Relaxed structures from a DFT study of a C vacancy near the interface of nitrided SiO2 on the polar faces of 4H-SiC

They can include metastable forms and reference structures, such as a clean host or a free molecule. Learned potentials proposed many of the starting structures, and made any amorphous part.

A periodic cell (C165H6N26O124Si244, charge +1, net moment 1 μB), relaxed in HSE06:
565
Lattice="10.6704 11.089 0 -11.524 11.089 0 -0.4669 -0.38 26.8402" pbc="T T T"
C -3.531 11.789 0.563
C 7.569 11.789 0.556
C 3.293 7.291 0.703
C 0.209 7.945 0.695
C -9.488 13.149 0.732
C 1.61 13.15 0.729
C 2.867 18.381 0.705
C -0.216 19.031 0.694
C -0.962 2.94 0.819
C -4.756 6.518 0.765
C -1.389 14.027 0.821
C -5.181 17.604 0.763
C 1.22 5.059 0.886
N -2.718 8.787 0.914
N 8.381 8.784 0.908
N -5.686 9.567 0.897
N 5.412 9.566 0.89
N -0.548 10.969 0.922
N 10.551 10.969 0.921
N 4.586 12.467 0.946
C 0.794 16.146 0.886
N -1.844 5.825 1.032
N -8.641 10.249 0.967
N 2.456 10.249 0.963
N -6.512 12.466 0.953
N -4.422 14.696 0.999
N 6.675 14.7 0.992
N -7.324 15.373 1
N 3.774 15.374 0.997
N -2.27 16.91 1.033
Si -6.066 7.855 1.303
Si 5.033 7.853 1.297
Si 1.996 8.55 1.344
Si -1.047 9.288 1.314
Si -3.989 10.008 1.276
Si 7.111 10.006 1.267
Si -1.79 12.222 1.327
Si 9.31 12.223 1.323
Si 1.57 19.638 1.347
Si -1.471 20.374 1.311
Si 0.771 3.332 1.442
Si -2.315 4.137 1.45
Si 2.951 5.517 1.442
Si -3.046 7.077 1.421
Si -6.953 10.758 1.386
Si 4.146 10.759 1.378
Si -9.941 11.413 1.377
Si 1.156 11.413 1.373
Si -4.836 12.99 1.372
Si 6.263 12.993 1.362
Si -7.759 13.678 1.384
Si 3.339 13.679 1.379
Si 0.344 14.42 1.442
Si 2.524 16.606 1.442
Si -3.472 18.164 1.418
Si -0.156 6.25 1.484
Si -2.743 15.223 1.453
Si -5.676 15.866 1.455
Si 5.422 15.868 1.453
Si -0.582 17.337 1.484
C -6.1 7.774 3.216
C 4.999 7.773 3.211
C 1.996 8.498 3.241
C -0.967 9.239 3.226
C -3.964 10.03 3.204
C 7.138 10.028 3.193
C -1.835 12.222 3.232
C 9.263 12.223 3.227
C 1.57 19.585 3.244
C -1.392 20.326 3.223
C 0.752 3.335 3.309
C -2.26 4.09 3.316
C 2.887 5.566 3.31
C -0.115 6.29 3.335
C -3.115 7.058 3.295
C -6.951 10.734 3.271
C 4.149 10.734 3.263
C -9.94 11.468 3.266
C 1.156 11.468 3.264
C -4.808 12.945 3.262
C 6.291 12.949 3.251
C -7.806 13.681 3.279
C 3.292 13.682 3.273
C 0.325 14.421 3.31
C -2.687 15.175 3.32
C -5.663 15.917 3.32
C 5.434 15.919 3.318
C 2.46 16.654 3.31
C -0.542 17.375 3.336
C -3.541 18.145 3.293
Si 0.306 1.606 3.895
Si 2.459 3.831 3.925
Si -0.544 4.563 3.933
Si -3.536 5.33 3.932
Si 4.588 6.063 3.914
Si 1.596 6.788 3.917
Si -1.405 7.539 3.916
Si -4.396 8.299 3.872
Si 6.704 8.299 3.865
Si -7.385 9.006 3.876
Si 3.715 9.005 3.864
Si 0.726 9.739 3.879
Si -2.256 10.487 3.858
Si 8.846 10.487 3.851
Si -5.244 11.229 3.893
Si 5.863 11.232 3.874
Si -8.233 11.96 3.905
Si 2.865 11.961 3.894
Si -0.122 12.693 3.895
Si -3.112 13.44 3.904
Si 7.988 13.444 3.896
Si -6.092 14.178 3.911
Si 5.005 14.18 3.905
Si 2.031 14.919 3.922
Si -0.971 15.648 3.935
Si -3.962 16.417 3.933
Si 4.16 17.153 3.916
Si 1.168 17.876 3.919
Si -1.83 18.627 3.915
Si 0.3 20.828 3.883
C 0.306 1.61 5.786
C 2.453 3.839 5.809
C -0.543 4.573 5.812
C -3.537 5.327 5.812
C 4.585 6.064 5.802
C 1.593 6.795 5.809
C -1.407 7.539 5.803
C -4.4 8.284 5.781
C 6.7 8.283 5.775
C -7.384 9.005 5.783
C 3.718 9.005 5.772
C 0.731 9.737 5.78
C -2.258 10.479 5.765
C 8.845 10.48 5.757
C -5.245 11.227 5.793
C 5.869 11.232 5.768
C -8.23 11.965 5.798
C 2.87 11.964 5.788
C -0.12 12.694 5.79
C -3.106 13.437 5.797
C 7.994 13.444 5.789
C -6.087 14.183 5.8
C 5.01 14.183 5.795
C 2.024 14.923 5.806
C -0.969 15.654 5.816
C -3.962 16.413 5.813
C 4.156 17.153 5.803
C 1.164 17.88 5.808
C -1.832 18.625 5.801
C 0.305 20.826 5.78
Si 0.741 3.338 6.412
Si -2.259 4.088 6.407
Si 2.882 5.567 6.42
Si -0.124 6.308 6.413
Si -3.117 7.052 6.422
Si -6.101 7.785 6.422
Si 5.001 7.783 6.412
Si 2.015 8.519 6.412
Si -0.978 9.259 6.413
Si -3.966 9.999 6.411
Si 7.14 10 6.396
Si -6.953 10.73 6.417
Si 4.164 10.735 6.371
Si -9.938 11.46 6.4
Si 1.164 11.457 6.391
Si -1.829 12.196 6.399
Si 9.27 12.2 6.392
Si -4.813 12.948 6.422
Si 6.29 12.952 6.407
Si -7.792 13.691 6.416
Si 3.304 13.691 6.408
Si 0.316 14.421 6.416
Si -2.686 15.171 6.411
Si -5.667 15.912 6.424
Si 5.428 15.915 6.422
Si 2.452 16.653 6.418
Si -0.55 17.391 6.414
Si -3.54 18.138 6.419
Si 1.584 19.602 6.425
Si -1.4 20.346 6.411
C -1.402 1.106 8.272
C 0.74 3.342 8.295
C -2.265 4.095 8.281
C -5.249 4.822 8.312
C 2.882 5.573 8.303
C -0.127 6.319 8.293
C -3.115 7.047 8.316
C -6.104 7.778 8.314
C 4.995 7.779 8.307
C -9.089 8.511 8.324
C 2.016 8.519 8.327
C -0.974 9.262 8.312
C -3.968 9.995 8.306
C 7.14 9.996 8.293
C -6.956 10.729 8.315
C 4.195 10.742 8.255
C 1.173 11.448 8.289
C -9.937 11.456 8.281
C -1.824 12.187 8.282
C -4.813 12.951 8.312
C 6.291 12.958 8.3
C -7.788 13.697 8.296
C 3.307 13.691 8.292
C 0.317 14.416 8.304
C -2.693 15.175 8.285
C -5.674 15.912 8.314
C 2.453 16.65 8.298
C -0.557 17.394 8.291
C -3.541 18.133 8.313
C -1.4 20.349 8.306
Si -1.002 2.84 8.861
Si -3.961 3.599 8.928
Si 1.166 5.101 8.889
Si -1.826 5.81 8.931
Si -4.826 6.548 8.944
Si 0.296 8.032 8.946
Si -2.686 8.773 8.941
Si -5.678 9.496 8.947
Si 5.439 9.494 8.916
Si 2.508 10.252 8.857
Si -11.637 10.984 8.931
Si -0.532 10.978 8.937
Si -3.534 11.716 8.935
Si 7.567 11.72 8.922
Si -6.525 12.457 8.939
Si 4.585 12.465 8.91
Si -9.486 13.169 8.886
Si 1.617 13.156 8.896
Si -1.429 13.923 8.867
Si -4.391 14.681 8.936
Si -7.378 15.421 8.949
Si 3.718 15.417 8.946
Si 0.74 16.18 8.891
Si -2.254 16.892 8.931
Si -5.249 17.636 8.941
Si -0.132 19.109 8.949
Si -3.105 19.86 8.932
Si -7.809 7.279 8.956
Si 3.292 7.29 8.955
Si -8.666 10.236 8.954
C -1.016 2.836 10.71
C -9.481 13.159 10.746
C -1.442 13.916 10.716
C -3.967 3.595 10.823
C 1.162 5.117 10.752
C -1.828 5.805 10.835
C -4.829 6.541 10.84
C 6.265 6.551 10.838
C -2.692 8.778 10.836
C 8.404 8.781 10.825
C -5.69 9.484 10.847
C 5.391 9.482 10.82
C -11.636 10.991 10.835
C -0.53 10.974 10.847
C -3.536 11.72 10.833
C 7.556 11.723 10.82
C 4.545 12.448 10.808
C -6.535 12.462 10.834
C 1.629 13.091 10.767
C -4.39 14.689 10.831
C 0.738 16.177 10.752
C -2.257 16.889 10.832
C 4.139 4.349 10.859
C -7.823 7.266 10.862
C 3.258 7.327 10.869
C 0.268 8.038 10.858
C -8.678 10.229 10.864
C 3.712 15.408 10.856
C -0.152 19.101 10.857
Si 0.729 3.335 11.139
Si 0.3 14.402 11.149
Si -1.39 1.144 11.429
Si -2.236 4.061 11.435
Si -3.117 7.046 11.438
Si 7.115 10.006 11.443
Si 4.148 10.733 11.418
Si -1.823 12.236 11.445
Si -4.829 12.965 11.44
Si 6.273 12.958 11.429
Si -2.663 15.153 11.438
Si -3.539 18.138 11.431
Si -5.239 4.819 11.477
Si 2.829 5.553 11.501
Si -0.126 6.269 11.499
Si -6.119 7.75 11.493
Si 4.981 7.756 11.497
Si -9.118 8.494 11.483
Si -1.004 9.278 11.489
Si -3.989 10 11.456
Si -6.964 10.729 11.46
Si -9.937 11.485 11.499
Si -7.826 13.698 11.461
Si 3.271 13.685 11.467
Si -5.663 15.915 11.48
Si 2.413 16.626 11.491
Si -0.551 17.359 11.487
Si -1.411 20.369 11.47
Si 1.922 8.466 11.566
Si 1.103 11.471 11.614
C 0.725 3.33 12.862
C 0.3 14.409 12.872
C -1.38 1.17 13.325
C -3.109 7.057 13.301
C -3.999 10.01 13.34
C 7.091 10.01 13.322
C -6.969 10.714 13.348
C 4.088 10.703 13.305
C -1.808 12.261 13.339
C -4.849 12.977 13.307
C 6.24 12.971 13.292
C -3.533 18.151 13.294
C -2.205 4.045 13.35
C -5.201 4.828 13.39
C 2.814 5.506 13.432
C -0.139 6.25 13.447
C -6.138 7.719 13.413
C 4.957 7.725 13.414
C -9.138 8.485 13.366
C 1.944 8.481 13.409
C -0.999 9.311 13.395
C -7.844 13.706 13.367
C 3.25 13.698 13.37
C -2.627 15.14 13.354
C -5.625 15.924 13.392
C 2.389 16.589 13.426
C -0.562 17.342 13.436
C -1.422 20.403 13.376
C -9.94 11.507 13.485
C 1.134 11.509 13.551
Si 0.35 1.838 13.883
Si -2.703 2.352 13.915
Si 2.201 3.732 13.881
Si -0.386 4.375 13.894
Si -3.442 5.328 13.921
Si -7.424 8.984 13.924
Si 3.669 8.975 13.934
Si 8.791 10.553 13.932
Si -5.28 11.254 13.945
Si 5.811 11.251 13.917
Si -0.096 12.945 13.919
Si -3.131 13.45 13.925
Si 1.773 14.829 13.886
Si -0.809 15.48 13.892
Si -3.865 16.425 13.921
Si -1.436 7.579 13.965
Si -4.41 8.264 13.969
Si 6.693 8.266 13.963
Si -2.313 10.556 13.951
Si -8.198 11.98 14
Si 2.889 11.984 14.008
Si -6.111 14.22 13.99
Si 4.985 14.217 13.988
Si -1.853 18.675 13.952
Si -6.555 5.96 14.055
Si 4.546 5.959 14.058
Si 1.55 6.712 14.11
Si -10.387 9.744 14.061
Si 0.69 9.739 14.105
Si 1.132 17.824 14.081
C 0.723 3.296 15.176
C 0.294 14.409 15.187
H -4.393 8.259 15.448
H 6.706 8.272 15.442
O -2.733 2.178 15.55
O -3.141 5.446 15.531
O -7.621 8.943 15.544
O -3.567 16.552 15.529
O 3.467 8.95 15.553
O -2.561 10.743 15.581
O 8.526 10.73 15.562
O 3.208 12.047 15.619
O -7.893 12.067 15.621
O -3.144 13.282 15.561
O 4.542 5.677 15.694
N -1.6 7.77 15.675
N -5.235 11.509 15.684
N 5.848 11.491 15.657
N -6.159 14.199 15.748
N 4.939 14.188 15.745
O 4.115 16.754 15.691
N -2.025 18.874 15.661
N 0.719 9.418 15.835
N 0.302 20.519 15.802
N 1.624 6.789 15.877
N 1.198 17.889 15.856
Si 7.47 11.831 16.174
Si -3.616 11.85 16.193
H 0.707 3.265 16.263
Si -8.976 8.443 16.283
Si 2.119 8.434 16.303
Si -6.479 12.562 16.289
Si 4.621 12.552 16.284
H 0.276 14.388 16.274
Si -2.115 6.311 16.434
Si -2.537 17.419 16.427
O -0.742 5.438 16.699
Si -0.636 8.765 16.715
Si -6.514 15.588 16.736
Si 4.581 15.58 16.735
O -1.168 16.543 16.691
Si -1.05 19.873 16.689
Si 0.6 6.248 17.195
Si 0.178 17.355 17.177
O -4.98 5.176 17.708
O -2.881 6.76 17.75
O 0.018 7.674 17.732
O 7.447 11.94 17.75
O -5.397 16.269 17.701
O -3.305 17.868 17.744
O -0.405 18.781 17.712
O -8.523 8.439 17.809
O 2.578 8.432 17.824
O -1.338 9.684 17.838
O -3.623 11.963 17.768
O -7.599 15.025 17.841
O 3.495 15.009 17.834
O -1.741 20.801 17.815
O -6.63 12.612 17.902
O 4.469 12.597 17.896
Si -4.226 6.344 18.529
Si -4.645 17.436 18.524
O 1.148 5.649 18.616
O 0.724 16.755 18.602
O -5.138 7.671 18.7
O 5.96 7.668 18.702
O 0.272 0.673 18.83
O -0.144 11.732 18.817
Si -7.532 13.678 18.757
Si 3.565 13.664 18.752
O -9.015 13.083 18.955
O 2.083 13.065 18.951
Si -1.089 10.474 19.224
Si 10.011 10.485 19.212
Si -8.641 8.864 19.347
O -5.069 10.335 19.311
O 6.015 10.329 19.318
Si -3.909 11.472 19.271
Si 7.179 11.46 19.261
Si 2.46 8.85 19.366
O -9.039 10.428 19.367
O 2.071 10.416 19.392
Si -9.809 11.839 19.567
Si 1.29 11.824 19.569
Si -5.569 8.839 19.738
Si 5.529 8.829 19.747
O 8.562 10.833 19.756
O -2.526 10.85 19.778
O -3.659 5.804 19.933
O -4.076 16.889 19.924
Si 0.675 6.369 20.036
O -7.16 8.783 19.97
O 3.94 8.759 19.989
Si 0.253 17.469 20.025
O -0.959 6.201 20.125
O 1.42 7.831 20.088
O -4.12 12.815 20.136
O 6.979 12.807 20.122
O -1.381 17.293 20.119
O 0.994 18.932 20.077
O -6.91 13.873 20.224
O 4.185 13.863 20.218
O -0.384 9.826 20.569
O -0.81 20.926 20.559
O -2.178 3.873 20.841
Si -2.296 5.5 20.751
Si -2.716 16.594 20.75
O -2.601 14.967 20.857
O -4.896 8.463 21.148
O 6.212 8.454 21.151
O -10.105 11.969 21.165
O 0.979 11.968 21.163
Si -3.188 2.695 21.323
Si -3.613 13.79 21.337
O 1.186 5.661 21.403
O 0.765 16.762 21.393
Si -6.4 13.698 21.745
Si 4.697 13.694 21.739
Si -10.889 10.697 21.828
Si 0.204 10.693 21.834
O -4.983 14.472 21.89
O 6.113 14.468 21.875
O -2.529 6.095 22.225
O -3.48 10.408 22.16
O 7.623 10.406 22.153
O -6.081 12.164 22.177
O 5.016 12.161 22.172
O -2.955 17.202 22.218
O -2.468 1.828 22.487
Si -4.484 9.203 22.505
Si 6.62 9.202 22.506
O -2.891 12.919 22.497
O -0.569 0.073 22.771
O -9.839 9.932 22.799
O 1.261 9.934 22.799
O -1 11.154 22.779
O -7.536 14.208 22.756
O 3.564 14.207 22.753
Si 1.294 5.776 23.007
Si -2.558 11.417 23.004
Si 8.542 11.418 22.997
Si 0.868 16.867 22.998
O -5.758 9.817 23.275
O 5.342 9.818 23.27
O -3.751 8.142 23.428
O 7.35 8.148 23.44
O 1.839 4.365 23.539
Si -3.363 6.592 23.493
O 2.342 6.913 23.46
O 1.414 15.455 23.524
Si -3.787 17.686 23.493
O 1.914 18.004 23.461
Si -6.233 11.327 23.553
Si 4.867 11.327 23.55
O -4.696 5.696 23.689
O -5.121 16.791 23.686
O -0.09 6.113 23.757
O -0.517 17.197 23.752
O -7.793 11.302 23.883
O 3.308 11.301 23.884
Si 3.19 3.662 24.038
Si 2.762 14.752 24.032
Si -9.062 10.363 24.16
Si 2.038 10.363 24.161
O -2.91 11.102 24.569
O 8.191 11.103 24.562
O -6.513 7.317 24.688
O 4.585 7.316 24.692
O 4.2 4.683 24.78
Si -5.806 5.864 24.837
Si 5.295 5.864 24.837
O -2.454 6.533 24.808
Si -8.108 7.525 24.797
Si 2.991 7.523 24.797
O -5.382 11.96 24.8
O 5.719 11.961 24.794
O 3.769 15.772 24.778
O -2.878 17.617 24.806
O -8.543 9.055 24.927
O 2.557 9.054 24.927
Si -0.97 6.049 25.111
O -10.007 11.23 25.135
O 1.092 11.229 25.135
O -8.87 13.631 25.077
O 2.222 13.633 25.07
Si -1.393 17.134 25.109
O -0.041 2.171 25.234
O -0.472 13.255 25.233
O -2.811 2.361 25.366
O -3.242 13.449 25.371
O -1.116 4.472 25.493
Si -3.918 11.953 25.524
Si 7.183 11.954 25.518
O -1.541 15.558 25.492
Si 1.436 1.659 25.693
Si 1.007 12.748 25.69
Si -1.354 2.912 25.842
Si -1.783 13.999 25.843
O 2.543 6.718 26.142
O -0.298 7.14 26.145
O 2.119 17.808 26.143
O -0.72 18.224 26.143
O -4.993 5.874 26.227
O -5.415 16.96 26.225
H 0.791 4.686 26.637
H 0.365 15.772 26.637
